Calculated properties

According to r2SCAN+rVV10 with HSE06 band edges, monolayer ZrSe2 on TiS2 (remark: this method failed a lab check: a barrier's change between two contacts, against spectra) has an n-type SBH of 0.903 eV and a p-type SBH of 0.139 eV. At the r2SCAN+rVV10 level, Be (0001)/BeO (11−20) shows an interfacial spacing d of 2.25 Å. According to r2SCAN+rVV10, Fm-3m KF(100) on Pbam Bi2Al4O9(010) has an interfacial work of separation of 0.243 J/m^2, a closest atomic contact across the interface of 2.38 Å and an interface dipole of -0.375 eV. According to r2SCAN+rVV10 with HSE06 band edges, a B1 LiF (100)/tetragonal LaOF (100) stack, lattice match 2 has a valence-band edge of LiF above that of LaOF of -3.12 eV and a conduction-band edge of LiF above that of LaOF of 2.34 eV.